Simulation summary

Compound  Case  Method  Remark  ¹⁷O quadrupole coupling C_Q (eQV_zz/h) [MHz]  Electric field gradient asymmetry parameter
low-density a-InGaZnO4 (ρ = 5.24 g/cm³)  O atom (bonded to 2 In and 1 Ga; to 2 In, 1 Ga and 1 Zn without the defect; 2.57 Å from the defect) at an O vacancy (charge 0; the missing O was bonded to 2 In, 1 Ga and 1 Zn; nearest metals Ga at 1.6 Å, Zn at 1.7 Å, In at 2.5 Å, In at 3.2 Å and Ga at 3.8 Å)  r2SCAN  such values missed their lab check; a learned potential made the glass  3.92  0.15